With r²SCAN, we obtain for amorphous In–Ga mixed oxide, In:Ga = 1:2 in at.% (remark: a learned potential made the glass) a share of O atoms with coordination number 2 of 1 %, a share of O atoms with coordination number 3 of 75 % and a share of O atoms with coordination number 4 of 24 %. Calculations on amorphous In–Sb mixed oxide, In:Sb = 5:1 in at.% with r²SCAN (remark: a learned potential made the glass; not checked against measurements) yield a share of O atoms with coordination number 2 of 2 %, a share of O atoms with coordination number 3 of 58 %, a share of O atoms with coordination number 4 of 39 % and a share of O atoms with coordination number 5 of 0 %. With r²SCAN, we obtain for amorphous In–Si mixed oxide, In:Si = 5:1 in at.% (remark: a learned potential made the glass; not checked against measurements) a share of O atoms with coordination number 2 of 3 %, a share of O atoms with coordination number 3 of 58 %, a share of O atoms with coordination number 4 of 38 % and a share of O atoms with coordination number 5 of 0 %. Calculations on amorphous In–Si mixed oxide, In:Si = 14:1 in at.% with r²SCAN (remark: a learned potential made the glass; not checked against measurements) yield a share of O atoms with coordination number 2 of 1 %, a share of O atoms with coordination number 3 of 39 %, a share of O atoms with coordination number 4 of 59 % and a share of O atoms with coordination number 5 of 1 %.